Calculated properties

DFT (r2SCAN) run on monoclinic Cu2MgS3 in Cc, #9 finished: least plasma energy over polarisations = 2.37 eV, ratio of the second-greatest to the greatest of the three principal plasma energies = 0.92, share of sunlight that a flat surface absorbs = 49 %, transmittance of daylight through a film 200 nm thick = 5 %, plasmonic quality −ε1/ε2 at 555 nm = 0.00, reflectance at 555 nm = 19 %
DFT (r2SCAN) run on tetragonal NaBi3 in P4/mmm, #123 finished: least plasma energy over polarisations = 4.90 eV, ratio of the second-greatest to the greatest of the three principal plasma energies = 1, share of sunlight that a flat surface absorbs = 12 %, transmittance of daylight through a film 10 nm thick = 26 %, plasmonic quality −ε1/ε2 at 633 nm = 2.15, reflectance at 633 nm = 91 %
DFT (r2SCAN) run on tetragonal Y4TaN5 in I4/m, #87 finished: least plasma energy over polarisations = 4.27 eV, ratio of the second-greatest to the greatest of the three principal plasma energies = 0.83, share of sunlight that a flat surface absorbs = 47 %, transmittance of daylight through a film 200 nm thick = 13 %, plasmonic quality −ε1/ε2 at 555 nm = 0.00, reflectance at 555 nm = 6 %
DFT (r2SCAN) run on Ba2CuTe4 in P-4m2, wavelength: 633, thickness: 10 finished: least plasma energy over polarisations = 0.88 eV, ratio of the second-greatest to the greatest of the three principal plasma energies = 1, width of the clear window above the lowest plasmon = 0.00 eV, reflectance at 633 nm = 46 %, plasmonic quality −ε1/ε2 at 633 nm = 0.00, lightness L* = 55
r²SCAN+rVV10 run on tetragonal K3W2O7 in I4/mmm, #139 finished: least plasma energy over polarisations = 0.49 eV, ratio of the second-greatest to the greatest of the three principal plasma energies = 1, share of sunlight that a flat surface absorbs = 64 %, transmittance of daylight through a film 10 nm thick = 98 %, plasmonic quality −ε1/ε2 at 633 nm = 0.00, reflectance at 633 nm = 5 %
DFT (r2SCAN) run on monoclinic Nb2VMo2ReAl2 in C2, #5, wavelength: 633, thickness: 10 finished: least plasma energy over polarisations = 2.55 eV, ratio of the second-greatest to the greatest of the three principal plasma energies = 0.98, reflectance at 633 nm = 57 %, plasmonic quality −ε1/ε2 at 633 nm = 0.00, lightness L* = 79, redness a* = 1
DFT (r2SCAN) run on hexagonal BiPd3Te2 in P63/mmc, #194, wavelength: 1000, thickness: 10 finished: least plasma energy over polarisations = 5.01 eV, ratio of the second-greatest to the greatest of the three principal plasma energies = 1, reflectance at 1000 nm = 82 %, plasmonic quality −ε1/ε2 at 1000 nm = 1.31, lightness L* = 84, redness a* = 2
r²SCAN+rVV10 run on trigonal ZnB4N4 in P-3m1, #164 finished: least plasma energy over polarisations = 0.00 eV, ratio of the second-greatest to the greatest of the three principal plasma energies = 1, share of sunlight that a flat surface absorbs = 70 %, transmittance of daylight through a film 10 nm thick = 91 %, plasmonic quality −ε1/ε2 at 1550 nm = 5.21, reflectance at 1550 nm = 64 %